First-principles data

Within SevenNet-0 (machine-learned potential), a neutral As vacancy (site 2 of 4) in In3Ga2AlAs6 (space group Pmm2) (24-atom cell, from the pure elements) is found to have a defect formation enthalpy ΔHf of 1.95 eV.
Within r2SCAN+rVV10, S incorporated on the B sublattice in ReB2-type WB2 (1 of 16 replaced) is found to have a density of states N(E) averaged over approximately EF ± 0.4 eV of 0.232 states/eV per atom.
SnSi3CGe3 (space group R3m, no. 160) was studied in r2SCAN, where its calculated E_gap equals 0.00 eV.
In4Au6Pd5Cu (space group Fmmm, no. 69) was studied in r2SCAN, where its V/N equals 17.0 Å^3/atom.
S incorporated on the Br sublattice in MoCs2Br6 (space group Fm-3m, no. 225) (1 of 24 replaced) was studied in r2SCAN, where its lattice parameter along the a axis equals 10.83 angstrom, its mean distance between the dopant and the closest atom equals 2.116 angstrom and its volumetric strain based on volume per atom equals 0.360 %.
Within r2SCAN, Sc incorporated on the Nb sublattice in MoW6Nb (space group P4/mmm, no. 123) (1 of 4 replaced) is found to have a density of states N(E) averaged over approximately EF ± 0.4 eV of 0.402 states/eV per atom.
Within LDA, Br incorporated on the Mg sublattice in MgC2 (space group P42/mnm, no. 136) (1 of 16 replaced) is found to have a calculated gap between the highest occupied and lowest unoccupied levels of 0.195 eV.
A neutral Sc vacancy defect (6-fold site) in Ni4Sc3Ge4 (space group Immm, no. 71) (33-atom simulation cell) was studied in r2SCAN+rVV10 (remark: doubtful: the average over energy may be far from the value at the Fermi level itself, and can even change the other way), where its density of states N(E) averaged over approximately EF ± 0.4 eV equals 0.505 states/eV per atom.
Within PBEsol, BaGe3Te4 (space group Pm) is found to have a V/N of 29.8 Å^3/atom.
Within r2SCAN, a (10-10) slab of CrLiCs2Br6 (space group P-3m1, no. 164) (slab thickness = 6.4 Å) is found to have a γ_surf of 0.12 J/m2.
A (110) slab of NiCoAs (space group F-43m, no. 216) (slab thickness = 3.8 Å) was studied in HSE06, where its workfunction equals 4.56 eV.
Within HSE06, a (110) slab of ordered Ba0.5Ca1.5Ge (space group Pmc21, no. 26) (slab thickness = 13.0 Å) is found to have a γ_surf of 0.64 J/m2.